N on O's site next to a vacancy of In in InGaZnO4 (P2/m) (Ga and Zn ordered in rows, charge -1, spin 1/2, on the In site with 6 O at a mean 2.19 Å and the O site with 1 Ga and 3 In at a mean 2.15 Å, about C1 symmetry, nucleus: In with 5 O at 2.10 to 2.27 Å and 1 N at 2.23 Å, 2.23 Å from the atom with the most spin) was studied in HSE (remark: this charge is never the stable one; the isotropic part lacks core polarization), where its smallest-magnitude principal value of the ¹¹⁵In hyperfine tensor equals -119 MHz, its indium-115 hyperfine tensor eigenvalue with the second-largest absolute value equals -126 MHz and its principal ¹¹⁵In hyperfine coupling constant of largest magnitude equals -133 MHz.

Within HSE, the (In_{Hf} + N_{O}) complex in monoclinic HfO₂ (P2₁/c, monoclinic) (charge +3, spin 1/2, on the O site with 3 Hf at a mean 2.08 Å, about C1 symmetry, nucleus: In with 6 O at 2.07 to 2.26 Å, part of the defect, 2.93 Å from the atom with the most spin) (remark: the isotropic part lacks core polarization) is found to have a smallest-magnitude principal value of the ¹¹⁵In hyperfine tensor of -6.30 MHz, an indium-115 hyperfine tensor eigenvalue with the second-largest absolute value of -7.45 MHz and a principal ¹¹⁵In hyperfine coupling constant of largest magnitude of -8.00 MHz.